{"formula": "Fm-3m TiN(100) on Fm-3m LaBi(100)", "xc": "r2SCAN+rVV10", "work of separation [J/m²]": 0.87, "shortest distance across [Å]": 2.70, "contact potential [eV]": -1.00}
{"formula": "I4₁/amd titanium dioxide (101)/Cmc2₁ potassium trisulfide (100) interface", "xc": "r2SCAN+rVV10", "work of separation [J/m²]": 0.62, "shortest distance across [Å]": 2.45, "interface dipole [eV]": -0.12}
{"formula": "Fm3̄m neodymium monoselenide (100)/I4₁/amd Mg₂NF (001) interface", "xc": "r2SCAN+rVV10", "remark": "this method failed a lab check: work of separation", "work of separation [J/m²]": 1.30}
{"formula": "P2₁/c strontium metaniobate (101)/R3̄m sodium lutetium sulfide (0001) interface", "xc": "r2SCAN+rVV10", "work of separation [J/m²]": 0.48, "shortest distance across [Å]": 2.26, "interface dipole [eV]": 1.88}
{"formula": "nickel monoaluminide (110) on a vanadium nitride (110) substrate", "xc": "r2SCAN+rVV10", "work of separation [J/m²]": 3.13, "work of adhesion (at most twice the metal's surface energy) [J/m²]": 3.13, "contact angle [degrees]": 56, "spacing [Å]": 1.94}
{"formula": "R3̄m PtTe (0001)/P4̄m2 HgCdTe₂ (001) [zincblende (100)] interface", "xc": "r2SCAN+rVV10", "remark": "this method failed a lab check: work of separation", "work of separation [J/m²]": 0.32}
{"formula": "Pnma NiSi(001) on I4/mmm Ca4Bi2O(001)", "xc": "r2SCAN+rVV10", "remark": "this method failed a lab check: work of separation", "work of separation [J/m²]": 1.16}
{"formula": "I4̄3m lithium orthoniobate (100)/Fm3̄m calcium selenide (100) interface", "xc": "r2SCAN+rVV10", "work of separation [J/m²]": 0.52, "shortest distance across [Å]": 2.47, "interface dipole [eV]": -0.68}
{"formula": "Pm-3m PrMg(100) on I-42m Ag2ZnSnS4(001)", "xc": "r2SCAN+rVV10", "remark": "this method failed a lab check: work of separation", "work of separation [J/m²]": 3.17}
{"formula": "Imm2 copper germanium telluride (121)/I4/mcm Pt₃Ge (101) interface", "xc": "r2SCAN+rVV10", "work of separation [J/m²]": 1.62, "shortest distance across [Å]": 2.50, "contact potential [eV]": -0.42}
{"formula": "R3̄m NaErS₂ (101̄4)/F4̄3m VFeSb (110) interface", "xc": "r2SCAN+rVV10", "work of separation [J/m²]": 0.86, "shortest distance across [Å]": 2.37, "interface dipole [eV]": -0.92}
{"formula": "Pn3̄m SiC₂N₄ (111)/Pnma SrCaSi (001) interface", "xc": "r2SCAN+rVV10", "work of separation [J/m²]": 1.68, "shortest distance across [Å]": 2.25, "interface dipole [eV]": 0.43}
{"formula": "F4̄3m ZrCoBi (110)/F4̄3m gallium antimonide (110) interface", "xc": "r2SCAN+rVV10", "work of separation [J/m²]": 2.16, "shortest distance across [Å]": 2.51, "interface dipole [eV]": -0.29}
{"formula": "R3̄ magnesium titanate (011̄2)/Cm ScAl₃N₄ (010) [wurtzite (11-20)] interface", "xc": "r2SCAN+rVV10", "work of separation [J/m²]": 2.96, "shortest distance across [Å]": 1.80, "interface dipole [eV]": 0.13}
{"formula": "P6₃/mcm pentatitanium trisilicide (0001)/Fm3̄m cesium hexachlorostannate (111) interface", "xc": "r2SCAN+rVV10", "remark": "this method failed a lab check: work of separation", "work of separation [J/m²]": 1.92}
{"formula": "R3̄c alumina (011̄2)/Fm3̄m yttrium nitride (100) interface", "xc": "r2SCAN+rVV10", "work of separation [J/m²]": 2.97, "shortest distance across [Å]": 2.06, "interface dipole [eV]": 1.49}
{"formula": "P6̄2m palladium silicide (112̄1)/F4̄3m aluminum antimonide (110) interface", "xc": "r2SCAN+rVV10", "remark": "this method failed a lab check: work of separation", "work of separation [J/m²]": 1.40}
{"formula": "tantalum (110) on a V-terminated vanadium aluminum carbide (0001) substrate", "xc": "r2SCAN+rVV10", "remark": "this method failed its lab check", "work of separation [J/m²]": 5.37, "work of adhesion (at most twice the metal's surface energy) [J/m²]": 5.37, "contact angle [degrees]": 29}
{"formula": "P6₃/mmc molybdenum ditelluride (0001)/P6₃/mmc indium monoselenide (0001) interface", "xc": "r2SCAN+rVV10", "work of separation [J/m²]": 0.25, "shortest distance across [Å]": 3.75, "interface dipole [eV]": -0.08}
{"formula": "Pa3̄ copper disulfide (100)/I4̄2m copper zinc germanium selenide (001) interface", "xc": "r2SCAN+rVV10", "remark": "this method failed a lab check: work of separation", "work of separation [J/m²]": 0.64}
{"formula": "R3̄m boron subphosphide (101̄1)/Fm3̄m nickel oxide (100) interface", "xc": "r2SCAN+rVV10", "work of separation [J/m²]": 1.38, "shortest distance across [Å]": 2.17, "interface dipole [eV]": 0.91}
{"formula": "Fm3̄m palladium (100)/R3c lithium niobate (112̄0) interface", "xc": "r2SCAN+rVV10", "remark": "this method failed a lab check: work of separation", "work of separation [J/m²]": 1.23}
{"formula": "tungsten (110) on a calcium zirconate (001) substrate", "xc": "r2SCAN+rVV10", "remark": "this method failed a lab check: a work of adhesion's change between two substrates", "work of separation [J/m²]": 2.17, "work of adhesion (at most twice the metal's surface energy) [J/m²]": 2.17, "contact angle [degrees]": 116}
{"formula": "Fd3̄m lanthanum hafnate (110)/Fd3̄m silicon (110) interface", "xc": "r2SCAN+rVV10", "work of separation [J/m²]": 1.24, "shortest distance across [Å]": 1.70, "interface dipole [eV]": -1.95}